Computed values

- bare Ru(0001) surface, reaction Ru(tmm)(CO)3 → C7H5O3Ru* + H* (by C-H scission; Ru(tmm)(CO)3 = tricarbonyl(trimethylenemethane)ruthenium) at a full inhibitor layer of imidazole (bound by imidazole → C3H3N2* + ½ H2; 4.4 per nm²), less one molecule per cell,, 1.57 nm² cell, gas at 10 Pa: transition-state theory on optB88-vdW//r2SCAN+rVV10 (remark: not checked against measurements; the top may be a constrained point on the way into the layer; with estimated vibrations) Ea(from adsorbed state, 250 °C) in the Arrhenius rate law 0.75 eV, lg(k/s⁻¹) for the reaction starting from the adsorbed state, 250 °C 5.3, base-10 logarithm of the reverse rate coefficient in s⁻¹ at 250 °C 5.7, lg of the reactive collision probability at the surface at 250 °C -4.9